With DFT-HSE06, we obtain for Pd2In (space group C2/m) a lowest optical-branch frequency at the BZ center (negative for an imaginary mode) of 85.71 cm^-1.
Calculations on Ta4Co3 (space group P6/mmm) with EAM (force field) yield a lowest optical-branch frequency at the BZ center (negative for an imaginary mode) of 74.39 cm^-1.